Calculated properties

Calculations on In2Ge2O6F (Fd-3m) with r2SCAN+rVV10, from the optical spectrum yield a Drude plasma frequency of 1.83 eV.
Calculations on trigonal Y16Cu2P8S7 (P-3m1) with r2SCAN, from the optical spectrum yield a Drude plasma frequency of 4.09 eV.
Calculations on tetragonal Tm3As2S3 (I4/mmm) with r2SCAN+rVV10, from the optical spectrum yield a Drude plasma frequency of 5.38 eV.
With r2SCAN+rVV10, from the optical spectrum, we obtain for orthorhombic Cu3Se4 (Amm2) a Drude plasma frequency of 2.60 eV.